Relaxed structures from a DFT study of these cases:
- an O vacancy with added 2 H near the interface of SiO2 on GaN(1-100)
- an O vacancy near the interface of SiO2 on GaN(1-100)

They can include metastable forms and reference structures, such as a clean host or a free molecule. Learned potentials proposed many of the starting structures, and made any amorphous part.

A periodic cell (Ga80H6N80O69Si35, charge +2), relaxed in r2SCAN:
270
Lattice="12.7344 0 0 0 10.3688 0 -0.7418 0.9081 25.2844" pbc="T T T"
N 10.896 4.707 0.422
Ga 10.907 2.733 0.597
N 4.572 4.839 0.618
Ga 1.396 8.04 0.598
N 10.855 9.891 0.641
N 1.464 10.029 0.597
Ga 1.407 2.792 0.685
N 7.715 4.616 0.707
N 1.397 4.744 0.671
Ga 10.934 7.938 0.651
Ga 7.742 8.017 0.696
Ga 4.594 2.88 0.798
Ga 4.551 8.061 0.803
N 4.623 10.013 0.831
Ga 7.734 2.7 0.946
N 7.699 9.984 0.908
Ga 12.523 0.236 1.491
Ga 12.485 5.423 1.471
N 12.514 2.186 1.577
Ga 9.341 5.364 1.551
Ga 2.97 5.477 1.591
N 9.347 7.311 1.632
N 12.553 7.375 1.587
Ga 9.35 0.211 1.722
Ga 2.986 0.279 1.691
N 2.984 2.23 1.688
N 9.407 2.155 1.73
Ga 6.167 5.425 1.651
N 2.921 7.418 1.674
N 6.16 7.368 1.688
Ga 6.149 0.266 1.838
N 6.112 2.206 1.835
Ga 12.515 2.82 3.414
N 2.976 4.807 3.439
N 9.352 4.772 3.429
N 12.51 4.783 3.356
Ga 12.536 8.004 3.421
N 12.532 9.968 3.38
Ga 9.376 2.819 3.522
Ga 2.971 2.851 3.502
N 6.154 4.799 3.499
Ga 2.945 8.021 3.499
Ga 6.162 7.997 3.521
Ga 9.355 7.969 3.465
N 9.356 9.926 3.53
N 2.97 9.978 3.506
Ga 6.151 2.85 3.607
N 6.152 9.946 3.618
Ga 1.357 5.425 4.336
Ga 10.951 5.416 4.345
Ga 1.356 0.246 4.368
Ga 10.967 0.22 4.378
N 1.361 2.202 4.388
N 10.966 2.177 4.42
Ga 4.551 5.44 4.4
Ga 7.771 5.419 4.389
N 1.359 7.376 4.421
N 4.543 7.385 4.433
N 7.767 7.363 4.427
N 10.963 7.366 4.396
Ga 4.544 0.244 4.457
Ga 7.776 0.225 4.45
N 4.54 2.198 4.468
N 7.778 2.184 4.456
Ga 1.368 2.833 6.216
Ga 10.945 2.827 6.235
N 1.371 4.788 6.203
N 7.765 4.783 6.244
N 10.945 4.783 6.212
Ga 1.375 8.014 6.246
Ga 10.959 8.005 6.23
N 1.374 9.97 6.227
N 10.955 9.959 6.235
Ga 4.559 2.84 6.274
Ga 7.772 2.829 6.27
N 4.565 4.793 6.252
Ga 4.554 8.014 6.265
Ga 7.764 8.006 6.253
N 4.553 9.965 6.289
N 7.768 9.958 6.286
Ga -0.208 5.424 7.145
Ga 2.958 5.43 7.136
Ga 9.362 5.419 7.148
N -0.209 2.189 7.169
N 2.956 2.191 7.162
N 6.168 2.193 7.18
N 9.361 2.189 7.197
Ga 6.17 5.424 7.153
N -0.194 7.375 7.214
N 2.958 7.383 7.215
N 6.156 7.375 7.181
N 9.37 7.371 7.169
Ga -0.204 10.604 7.15
Ga 2.954 10.608 7.157
Ga 6.163 10.606 7.155
Ga 9.369 10.603 7.159
Ga -0.221 2.84 8.977
Ga 2.969 2.837 8.967
Ga 6.179 2.845 8.993
Ga 9.346 2.834 9.021
N -0.206 4.795 9.011
N 2.964 4.79 8.987
N 6.175 4.795 9.015
N 9.36 4.784 9.007
Ga -0.18 8.01 9.047
Ga 6.16 8.008 9.004
Ga 9.37 8.017 8.985
N -0.205 9.96 9.007
N 2.966 9.971 9.019
N 6.167 9.96 8.996
N 9.361 9.971 9.011
Ga 2.967 8.02 9.052
N 1.373 2.18 9.88
N 4.576 2.186 9.889
Ga 4.559 5.435 9.887
Ga 7.78 5.409 9.936
Ga 10.935 5.413 9.941
Ga 1.39 5.45 9.916
N 7.774 7.363 9.893
Ga 1.369 10.591 9.904
Ga 4.586 10.6 9.874
Ga 7.751 10.627 9.887
Ga 10.948 10.614 9.914
N 7.745 2.212 9.979
N 10.941 2.2 9.956
N 4.56 7.385 9.99
N 10.956 7.368 9.963
N 1.405 7.397 10.087
Ga 1.364 2.9 11.634
Ga 4.585 2.872 11.668
N 4.559 4.809 11.715
Ga 7.782 8.039 11.671
N 4.592 9.934 11.741
N 7.733 9.988 11.705
Ga 7.725 2.843 11.825
Ga 10.933 2.854 11.773
N 1.388 4.841 11.751
N 7.803 4.783 11.815
N 10.912 4.799 11.809
Ga 4.599 7.982 11.835
Ga 10.938 8.016 11.758
N 1.372 9.912 11.793
N 10.962 9.963 11.757
Ga 1.421 7.969 11.982
Ga 2.991 10.592 12.433
N 2.952 2.185 12.475
N -0.151 2.174 12.639
Ga 6.168 5.391 12.648
Ga 9.333 10.593 12.621
N 9.344 2.156 12.67
Ga -0.219 5.369 12.724
N 6.256 7.34 12.655
N 9.336 7.433 12.694
Ga -0.215 10.574 12.716
Ga 6.179 10.563 12.712
N 6.079 2.163 12.777
Ga 2.997 5.324 12.78
Ga 9.355 5.446 12.823
N -0.236 7.326 12.915
N 3.093 7.408 13.091
H 9.382 2.434 13.652
Si 2.904 2.051 14.184
O 6.025 4.478 14.215
H 2.949 4.674 14.165
O 6.075 9.546 14.231
O 9.184 9.784 14.224
Si 0.021 2.822 14.254
O -0.105 4.413 14.281
Si 6.364 7.971 14.3
Si 9.224 8.189 14.298
O -0.135 9.62 14.309
H 2.996 10.84 14.255
Si 5.76 2.919 14.358
Si 12.136 8.104 14.454
O 9.583 5.095 14.601
O 1.494 2.376 14.826
Si 3.6 7.547 14.824
O 4.214 2.612 14.85
O 7.829 7.612 14.93
O 5.159 7.119 15.002
O 10.644 7.803 15.001
O 11.63 1.988 15.051
O 6.55 2.159 15.505
H 1.086 6.887 15.612
O 3.59 9.005 15.584
O 2.671 6.546 15.776
O 0.185 7.319 15.765
Si 9.396 4.733 16.16
O 7.936 4.113 16.38
Si 11.376 2.318 16.619
O 10.44 3.603 16.657
Si 7.288 2.724 16.829
O 8.267 1.492 17.097
O 0.075 2.692 17.247
Si 3.87 9.236 17.209
O 9.565 5.902 17.262
O 10.781 1.044 17.402
Si 2.778 6.451 17.461
Si 0.054 7.629 17.518
O 0.364 9.196 17.538
O 2.739 10.339 17.574
O 3.637 7.75 17.843
O 1.23 6.615 17.931
O 5.251 9.697 17.923
O 6.414 3.069 18.121
O 3.399 5.118 18.077
Si 9.354 1.078 18.184
O 11.418 7.309 18.211
Si 1.423 10.024 18.468
Si 10.045 6.531 18.666
Si 0.438 2.526 18.817
O 9.018 10.012 18.759
O 0.814 0.981 19.094
O 1.653 3.493 19.105
O 8.884 7.513 19.169
O 9.395 2.236 19.314
O 4.178 2.843 19.279
Si 3.122 4.047 19.302
Si 5.76 2.61 19.518
Si 5.603 9.895 19.541
O 1.831 8.971 19.591
O 11.926 2.961 19.716
O 6.049 1.054 19.772
Si 8.516 8.928 19.837
O 10.421 5.599 19.943
O 6.895 9.012 19.99
Si 10.588 2.391 20.412
O 4.262 9.624 20.43
O 6.34 3.429 20.785
O 3.18 4.716 20.751
O 3.344 7.26 20.836
Si 2.902 8.792 20.79
O 10.91 0.903 20.91
O 8.166 5.31 21.164
O 5.509 5.869 21.216
O 9.386 9.137 21.2
Si 9.763 5.067 21.35
O 10.096 3.484 21.483
Si 3.909 5.928 21.503
Si 6.686 4.802 21.567
O 12.038 8.986 21.761
Si 10.699 9.922 21.782
O 2.031 9.156 22.08
O 10.356 5.758 22.716
Si 0.566 9.294 22.778
O 3.483 5.839 23.069
O 0.314 10.881 23.101
O 6.681 4.686 23.183
O 10.527 10.451 23.288
O 2.632 0.876 23.841
O 8.211 11.046 23.825
O 8.274 6.6 23.941
O 5.429 11.072 23.889
Si 9.88 6.468 24.11
O 5.63 6.833 24.134
O 0.558 8.432 24.138
Si 9.743 1.046 24.284
Si 1.099 1.286 24.257
Si 6.897 5.864 24.264
O 10.089 2.61 24.364
O 0.794 2.85 24.365
Si 4.036 6.637 24.358
O 10.441 7.933 24.363
Si 6.861 1.173 24.548
Si 4.03 1.3 24.5
O 4.069 2.896 24.54
O 3.47 8.117 24.512
H 7.06 8.725 24.474
O 6.954 2.746 24.666
H 0.686 5.99 24.989

A periodic cell (Ga80H6N80O69Si35, charge +2), relaxed in r2SCAN:
270
Lattice="12.7344 0 0 0 10.3688 0 -0.7418 0.9081 25.2844" pbc="T T T"
N 10.882 4.713 0.4
Ga 10.914 2.74 0.587
Ga 1.41 2.791 0.647
N 4.559 4.891 0.566
Ga 10.934 7.939 0.642
Ga 1.399 8.042 0.634
N 10.865 9.897 0.646
N 1.484 10.023 0.581
N 7.689 4.641 0.672
N 1.393 4.75 0.652
Ga 7.747 8.043 0.694
Ga 4.598 2.915 0.776
N 4.639 10.061 0.829
Ga 7.745 2.725 0.932
Ga 4.561 8.118 0.857
N 7.714 10.016 0.892
Ga 12.535 0.244 1.487
Ga 9.33 5.38 1.535
Ga 12.481 5.425 1.462
N 12.526 2.194 1.559
Ga 2.962 5.492 1.586
Ga 6.159 5.454 1.641
N 9.346 7.326 1.625
N 12.546 7.378 1.586
Ga 9.362 0.228 1.724
Ga 2.996 0.309 1.688
N 9.413 2.175 1.719
N 2.989 2.259 1.663
N 2.929 7.433 1.687
N 6.171 7.397 1.693
Ga 6.168 0.301 1.837
N 6.119 2.242 1.813
N 12.513 4.794 3.343
Ga 12.525 2.831 3.403
N 2.981 4.825 3.427
N 9.353 4.789 3.409
Ga 12.537 8.016 3.423
N 12.544 9.981 3.37
Ga 9.385 2.836 3.515
Ga 2.976 2.87 3.49
N 6.156 4.823 3.481
Ga 2.949 8.041 3.514
Ga 6.175 8.02 3.532
Ga 9.363 7.985 3.464
N 9.366 9.943 3.526
N 2.979 9.999 3.495
Ga 6.16 2.873 3.596
N 6.165 9.971 3.609
Ga 1.359 5.44 4.333
Ga 10.955 5.43 4.338
Ga 10.979 0.235 4.378
Ga 1.365 0.262 4.369
N 1.37 2.218 4.375
N 4.548 2.219 4.45
N 7.786 2.204 4.442
N 10.976 2.192 4.407
Ga 7.777 5.438 4.382
Ga 4.555 5.461 4.396
N 1.361 7.391 4.418
N 4.552 7.406 4.431
N 7.778 7.381 4.426
N 10.967 7.379 4.393
Ga 7.787 0.245 4.454
Ga 4.554 0.265 4.455
Ga 1.377 2.848 6.211
Ga 10.957 2.841 6.23
N 1.378 4.804 6.195
N 4.572 4.811 6.241
N 7.777 4.8 6.231
N 10.954 4.797 6.2
Ga 10.97 8.021 6.232
N 1.383 9.986 6.218
N 10.969 9.975 6.229
Ga 7.785 2.845 6.264
Ga 4.568 2.856 6.264
Ga 1.381 8.031 6.25
Ga 4.564 8.034 6.268
Ga 7.78 8.025 6.258
N 4.564 9.984 6.279
N 7.78 9.976 6.283
N 2.965 2.21 7.148
Ga -0.202 5.439 7.146
Ga 2.965 5.447 7.133
Ga 6.181 5.443 7.144
Ga 9.374 5.434 7.146
N -0.199 2.204 7.161
N 6.179 2.211 7.163
N 9.375 2.205 7.188
N -0.186 7.39 7.214
N 2.967 7.399 7.207
N 6.169 7.392 7.171
N 9.385 7.386 7.169
Ga -0.19 10.617 7.16
Ga 2.963 10.624 7.16
Ga 6.172 10.622 7.16
Ga 9.384 10.617 7.163
Ga -0.21 2.847 8.977
Ga 9.366 2.845 9.019
Ga 2.978 2.853 8.959
Ga 6.193 2.855 8.982
N -0.2 4.806 9.009
N 2.972 4.811 8.985
N 6.19 4.808 8.999
N 9.377 4.797 8.999
Ga 2.977 8.041 9.049
Ga 6.177 8.033 8.998
Ga 9.396 8.032 8.994
N -0.184 9.978 9.008
N 2.975 9.986 9.003
N 6.173 9.982 8.995
N 9.381 9.987 9.01
Ga -0.168 8.03 9.056
N 1.388 2.192 9.867
N 4.587 2.204 9.864
Ga 7.795 5.426 9.924
Ga 1.388 5.47 9.906
Ga 4.582 5.458 9.864
N 7.791 7.379 9.88
Ga 1.397 10.595 9.941
Ga 4.577 10.613 9.898
Ga 7.764 10.636 9.888
Ga 10.971 10.62 9.931
N 7.761 2.224 9.96
N 10.956 2.212 9.959
Ga 10.943 5.429 9.954
N 4.579 7.405 9.971
N 10.976 7.383 9.98
N 1.419 7.413 10.088
Ga 1.376 2.876 11.626
Ga 4.601 2.858 11.644
N 4.584 4.817 11.704
Ga 7.814 8.054 11.662
N 4.565 9.995 11.735
N 7.752 10.001 11.705
Ga 7.746 2.85 11.806
Ga 10.955 2.857 11.785
N 1.388 4.843 11.757
N 7.811 4.792 11.789
N 10.92 4.807 11.822
Ga 10.979 8.024 11.798
Ga 4.626 8.059 11.803
N 1.41 9.964 11.792
N 10.984 9.973 11.768
Ga 1.425 8.039 11.989
N 2.977 2.266 12.514
Ga 6.196 5.419 12.637
Ga 3.011 5.458 12.586
N 6.277 7.365 12.623
Ga 9.353 10.598 12.631
N -0.132 2.174 12.654
N 6.107 2.174 12.742
N 9.358 2.164 12.666
Ga -0.218 5.402 12.742
N 9.354 7.431 12.691
Ga 2.998 10.618 12.718
Ga 6.166 10.566 12.691
Ga 9.348 5.448 12.825
Ga -0.178 10.552 12.752
N -0.199 7.338 12.952
N 3.142 7.398 13.027
H 9.376 2.459 13.645
H 2.908 4.425 14.013
Si 2.923 2.867 14.113
O 6.044 4.484 14.192
O 6.075 9.552 14.22
O 9.221 9.78 14.232
H 2.96 10.408 14.228
Si 0.04 2.831 14.262
Si 5.819 2.914 14.325
O -0.156 4.417 14.284
Si 6.383 7.98 14.275
Si 9.255 8.184 14.3
O -0.148 9.6 14.341
O 9.35 5.01 14.605
Si 12.199 8.062 14.572
O 1.55 2.491 14.83
Si 3.625 7.48 14.81
O 4.29 2.589 14.861
O 7.842 7.627 14.919
O 5.195 7.09 14.953
O 10.653 7.744 14.995
O 11.714 1.943 15.086
O 6.667 2.153 15.432
O 2.741 6.308 15.493
H 1.786 6.472 15.597
O 3.602 8.857 15.701
O 0.234 7.332 15.849
Si 9.271 4.688 16.178
Si 11.342 2.312 16.613
O 10.3 3.502 16.56
O 7.831 4.108 16.628
Si 7.231 2.642 16.865
O 8.223 1.421 17.151
O 9.59 5.858 17.243
O -0.027 2.817 17.313
Si 3.874 9.176 17.277
O 10.78 1.035 17.422
Si 0.095 7.592 17.48
O 0.34 9.184 17.61
O 2.757 10.302 17.618
O 3.674 7.727 18.002
O 5.246 9.656 18.023
O 6.197 2.786 18.087
Si 9.353 1.039 18.2
O 1.266 6.7 18.214
O 11.469 7.231 18.221
Si 1.394 10.056 18.45
O 3.434 5.157 18.631
Si 10.088 6.483 18.64
Si 2.79 6.617 18.692
O 9.057 9.975 18.805
Si 0.346 2.555 18.858
O 0.782 1.019 19.052
O 1.563 3.504 19.225
O 8.934 7.471 19.163
O 9.359 2.193 19.337
O 4.058 2.651 19.445
Si 5.667 2.463 19.566
Si 3.05 3.872 19.577
Si 5.626 9.763 19.631
O 1.819 9.088 19.665
O 11.867 2.946 19.812
O 10.385 5.523 19.929
Si 8.574 8.867 19.859
O 5.943 0.934 19.982
O 6.95 8.927 20.032
O 3.03 6.984 20.439
Si 10.518 2.357 20.463
O 4.339 9.27 20.56
O 6.278 3.429 20.716
Si 2.854 8.695 20.798
O 10.876 0.87 20.953
O 3.099 4.437 21.095
O 8.091 5.318 21.14
O 5.371 5.846 21.137
O 9.417 9.069 21.241
Si 9.696 5.044 21.333
O 9.973 3.451 21.51
Si 6.608 4.799 21.512
Si 3.801 5.809 21.502
O 12.051 8.928 21.785
Si 10.715 9.879 21.819
O 2.05 8.832 22.152
O 10.317 5.749 22.683
Si 0.571 9.177 22.82
O 3.359 6.148 22.993
O 6.556 4.707 23.127
O 0.413 10.783 23.071
O 10.58 10.431 23.323
O 2.678 0.874 23.811
O 8.243 11.059 23.812
O 8.244 6.559 23.884
O 5.461 11.116 23.878
Si 9.85 6.459 24.085
O 5.607 6.862 24.067
Si 1.135 1.249 24.236
Si 6.854 5.866 24.227
O 0.534 8.355 24.195
Si 9.774 1.045 24.29
O 0.802 2.811 24.333
O 10.391 7.932 24.343
O 10.127 2.608 24.357
Si 4.022 6.762 24.352
Si 6.896 1.207 24.535
Si 4.058 1.328 24.493
O 4.074 2.929 24.514
O 3.508 8.248 24.535
H 7.061 8.726 24.474
O 7.005 2.784 24.639
H 0.677 6.022 24.979

A periodic cell (Ga80H6N80O69Si35, charge +2), relaxed in r2SCAN:
270
Lattice="12.7344 0 0 0 10.3688 0 -0.7418 0.9081 25.2844" pbc="T T T"
N 10.896 4.704 0.415
Ga 10.907 2.73 0.593
N 4.574 4.838 0.625
Ga 10.934 7.935 0.649
Ga 1.395 8.039 0.604
N 10.853 9.889 0.646
N 1.464 10.027 0.596
Ga 1.406 2.79 0.68
N 7.714 4.612 0.7
N 1.398 4.744 0.669
Ga 7.741 8.015 0.695
Ga 4.594 2.878 0.798
Ga 4.552 8.06 0.805
N 4.623 10.013 0.83
Ga 7.734 2.697 0.943
N 7.7 9.982 0.906
Ga 12.522 0.235 1.491
Ga 9.341 5.362 1.545
Ga 12.484 5.421 1.467
N 12.514 2.185 1.573
Ga 2.969 5.476 1.592
N 9.345 7.31 1.629
N 12.551 7.373 1.588
Ga 9.348 0.209 1.723
Ga 2.986 0.279 1.69
N 2.983 2.23 1.684
N 9.407 2.154 1.727
Ga 6.17 5.424 1.652
N 2.922 7.417 1.675
N 6.161 7.367 1.688
Ga 6.15 0.265 1.837
N 6.113 2.204 1.834
Ga 12.512 2.82 3.41
N 2.973 4.807 3.439
N 9.349 4.772 3.424
N 12.506 4.783 3.353
Ga 12.532 8.005 3.42
N 12.528 9.969 3.378
Ga 9.373 2.82 3.518
Ga 2.968 2.851 3.499
N 6.153 4.799 3.499
Ga 2.942 8.023 3.499
Ga 6.16 7.997 3.521
Ga 9.352 7.969 3.463
N 9.352 9.926 3.531
N 2.967 9.979 3.504
Ga 6.15 2.849 3.604
N 6.15 9.946 3.616
Ga 1.353 5.427 4.334
Ga 10.947 5.418 4.341
Ga 1.353 0.248 4.366
Ga 10.964 0.221 4.377
N 1.358 2.203 4.384
N 10.963 2.178 4.416
Ga 4.548 5.441 4.397
Ga 7.769 5.42 4.387
N 1.356 7.378 4.419
N 4.541 7.386 4.432
N 7.764 7.364 4.427
N 10.958 7.367 4.395
Ga 4.541 0.245 4.455
Ga 7.771 0.226 4.452
N 4.538 2.2 4.464
N 7.776 2.184 4.453
Ga 1.362 2.835 6.211
Ga 10.939 2.829 6.231
N 1.365 4.791 6.201
N 4.559 4.795 6.25
N 7.761 4.784 6.241
N 10.938 4.785 6.208
Ga 1.37 8.019 6.244
Ga 10.952 8.009 6.228
N 1.367 9.974 6.223
N 10.949 9.962 6.234
Ga 4.554 2.841 6.269
Ga 7.768 2.83 6.266
Ga 4.548 8.018 6.263
Ga 7.759 8.01 6.254
N 4.547 9.968 6.285
N 7.759 9.96 6.288
Ga 2.951 5.434 7.13
Ga 6.165 5.428 7.147
Ga 9.357 5.422 7.146
Ga 12.518 5.428 7.139
N 2.95 2.197 7.154
N 6.163 2.196 7.175
N 9.357 2.192 7.194
N 12.519 2.193 7.162
N -0.2 7.379 7.211
N 2.952 7.386 7.212
N 6.149 7.378 7.182
N 9.364 7.374 7.169
Ga -0.209 10.607 7.152
Ga 2.948 10.611 7.155
Ga 6.153 10.607 7.162
Ga 9.362 10.605 7.16
Ga -0.232 2.84 8.97
Ga 2.961 2.841 8.958
Ga 6.173 2.841 8.987
Ga 9.341 2.835 9.018
N -0.218 4.798 9.007
N 2.956 4.799 8.988
N 6.17 4.796 9.012
N 9.352 4.786 9.004
Ga -0.194 8.024 9.042
Ga 2.958 8.033 9.046
Ga 6.153 8.021 9.003
Ga 9.364 8.022 8.986
N -0.209 9.97 9.005
N 2.956 9.976 9.006
N 6.146 9.968 9.004
N 9.35 9.976 9.012
N 1.367 2.186 9.864
N 4.566 2.189 9.875
Ga 4.561 5.445 9.865
Ga 7.774 5.414 9.931
Ga 10.924 5.422 9.94
Ga 1.37 5.462 9.894
N 7.764 7.367 9.892
Ga 1.375 10.591 9.924
Ga 4.553 10.598 9.903
Ga 7.737 10.626 9.891
Ga 10.942 10.616 9.916
N 7.739 2.213 9.972
N 10.934 2.205 9.953
N 4.549 7.392 9.995
N 10.949 7.375 9.965
N 1.398 7.404 10.084
Ga 4.581 2.846 11.649
Ga 1.349 2.878 11.614
N 1.369 4.845 11.748
N 4.563 4.807 11.71
Ga 7.78 8.044 11.671
N 7.715 9.99 11.712
Ga 7.723 2.838 11.816
Ga 10.926 2.853 11.771
N 7.795 4.781 11.807
N 10.902 4.801 11.805
Ga 4.607 8.044 11.822
Ga 10.935 8.027 11.768
N 1.383 9.962 11.779
N 4.532 9.975 11.753
N 10.949 9.973 11.755
Ga 1.364 8.042 11.957
N 2.948 2.269 12.511
N -0.16 2.183 12.64
Ga 2.988 5.425 12.588
Ga 6.176 5.396 12.644
Ga 9.322 10.592 12.627
N 9.337 2.157 12.668
Ga -0.245 5.4 12.722
N 6.243 7.343 12.653
N 9.327 7.428 12.689
Ga -0.211 10.57 12.72
Ga 2.96 10.617 12.713
Ga 6.138 10.553 12.707
N 6.078 2.162 12.76
Ga 9.346 5.444 12.821
N -0.241 7.343 12.905
N 3.089 7.35 13.128
H 9.369 2.446 13.648
H 2.867 4.425 14.037
Si 2.884 2.838 14.116
O 5.989 4.475 14.205
O 6.045 9.525 14.233
O 9.174 9.774 14.227
H 2.902 10.431 14.223
Si 0.007 2.837 14.251
Si 5.781 2.901 14.345
O -0.122 4.432 14.27
Si 6.374 7.96 14.3
Si 9.235 8.18 14.298
O -0.176 9.621 14.301
Si 12.17 8.085 14.502
O 9.518 5.038 14.594
O 1.51 2.468 14.823
Si 3.644 7.549 14.818
O 4.246 2.582 14.871
O 7.833 7.601 14.928
O 5.176 7.081 15.015
O 10.645 7.769 14.984
O 11.653 1.975 15.059
O 6.607 2.139 15.462
H 1.701 6.602 15.616
O 0.253 7.336 15.731
O 3.588 8.922 15.668
O 2.695 6.436 15.791
Si 9.371 4.705 16.164
O 7.911 4.097 16.446
Si 11.372 2.295 16.624
O 10.418 3.567 16.639
Si 7.278 2.683 16.832
O 8.256 1.455 17.113
O 9.565 5.88 17.25
O 0.06 2.678 17.274
Si 3.888 9.19 17.276
O 10.775 1.019 17.403
Si 0.068 7.593 17.387
O 0.385 9.161 17.541
Si 2.786 6.395 17.606
O 2.768 10.288 17.646
O 1.234 6.581 17.927
O 3.681 7.676 17.88
O 5.279 9.635 17.97
O 6.34 2.971 18.093
O 11.456 7.262 18.15
Si 9.356 1.062 18.196
O 3.417 5.05 18.154
Si 1.416 9.971 18.491
Si 10.085 6.519 18.636
Si 0.426 2.477 18.838
O 9.018 10.012 18.803
O 0.797 0.932 19.105
O 1.655 3.429 19.127
O 8.931 7.508 19.147
O 9.401 2.239 19.307
O 4.175 2.765 19.363
Si 3.119 3.962 19.375
Si 5.768 2.548 19.538
O 1.835 8.925 19.619
Si 5.628 9.838 19.589
O 6.069 0.999 19.824
O 11.933 2.93 19.751
O 10.439 5.588 19.928
Si 8.543 8.895 19.856
O 6.92 8.953 20.026
Si 10.575 2.382 20.426
O 4.283 9.551 20.465
O 6.385 3.406 20.761
O 3.156 4.649 20.814
O 3.315 7.196 20.833
Si 2.904 8.742 20.813
O 10.875 0.891 20.93
O 8.167 5.324 21.145
O 5.489 5.82 21.209
O 9.404 9.092 21.225
Si 9.766 5.073 21.332
O 10.079 3.486 21.482
Si 3.895 5.881 21.525
Si 6.698 4.785 21.552
O 12.05 8.978 21.767
Si 10.704 9.903 21.798
O 2.046 9.122 22.106
O 10.355 5.763 22.703
Si 0.574 9.28 22.786
O 3.475 5.822 23.091
O 0.326 10.87 23.098
O 6.7 4.676 23.169
O 10.537 10.434 23.305
O 2.636 0.876 23.839
O 8.215 11.042 23.823
O 8.274 6.6 23.937
O 5.432 11.072 23.886
Si 9.88 6.466 24.101
O 5.63 6.817 24.12
O 0.556 8.422 24.149
Si 9.747 1.039 24.287
Si 1.101 1.282 24.255
Si 6.902 5.855 24.255
O 10.094 2.604 24.362
O 0.794 2.846 24.361
Si 4.039 6.632 24.367
O 10.442 7.929 24.363
Si 6.864 1.17 24.545
Si 4.033 1.3 24.5
O 4.072 2.896 24.538
O 3.479 8.113 24.515
H 7.048 8.719 24.473
O 6.957 2.744 24.664
H 0.688 5.992 24.988
